Ni3Zn [Pm-3m] | r²SCAN | electrons per atom (filled shells, Ni 3d) 8.9 | band centre from the Fermi level (filled shells, Ni 3d) -1.88 eV | electrons per atom (filled shells, Zn 3d) 10 | band centre from the Fermi level (filled shells, Zn 3d) -7.27 eV
Sc6CoZn5 [Cmmm] | r²SCAN | electrons per atom (filled shells, Sc 3d) 2.1 | band centre from the Fermi level (filled shells, Sc 3d) -1.59 eV | electrons per atom (filled shells, Co 3d) 7.8 | band centre from the Fermi level (filled shells, Co 3d) -2.05 eV | electrons per atom (filled shells, Zn 3d) 9.9 | band centre from the Fermi level (filled shells, Zn 3d) -7.24 eV
Sc2Ir5B2P [P4/mbm] | r²SCAN | electrons per atom (filled shells, P 3p) 3.5 | band centre from the Fermi level (filled shells, P 3p) -5.87 eV
FeNiPdPt [I-4m2] | r²SCAN | electrons per atom (filled shells, Pt 5d) 9.1 | band centre from the Fermi level (filled shells, Pt 5d) -3.69 eV
K3Mn2SnCl9 [P-3m1] | r2SCAN+U+rVV10 | electrons per atom (filled shells, K 3p) 6.0 | band centre from the valence band top (filled shells, K 3p) -13.44 eV | electrons per atom (filled shells, Mn 3d) 5.2 | band centre from the valence band top (filled shells, Mn 3d) -3.48 eV | electrons per atom (filled shells, Sn 5s) 1.9 | band centre from the valence band top (filled shells, Sn 5s) -4.58 eV
MnPd6As [P4/mmm] | r²SCAN | electrons per atom (filled shells, As 4p) 3.2 | band centre from the Fermi level (filled shells, As 4p) -4.90 eV
Zn2SiTe4 [I-42m] | r2SCAN+rVV10 | electrons per atom (filled shells, Zn 3d) 10 | band centre from the valence band top (filled shells, Zn 3d) -6.82 eV | electrons per atom (filled shells, Si 3p) 2.5 | electrons per atom (filled shells, Te 5s) 1.8 | band centre from the valence band top (filled shells, Te 5s) -10.87 eV | electrons per atom (filled shells, Te 5p) 4.6
C3H5N3O5Sr [Ima2] | r2SCAN+rVV10 | electrons per atom (filled shells, C 2p) 1.8 | band centre from the valence band top (filled shells, C 2p) -6.12 eV | electrons per atom (filled shells, O 2p) 4.9 | band centre from the valence band top (filled shells, O 2p) -2.96 eV | electrons per atom (filled shells, N 2p) 3.9 | band centre from the valence band top (filled shells, N 2p) -3.88 eV